First-principles data

When vacancy-mediated Be self-diffusion in CdBeS2 (Pmc21) (ion charge: 2, path: the easiest) is calculated with r2SCAN on a learned potential's paths, the migration barrier E_m is 1.30 eV.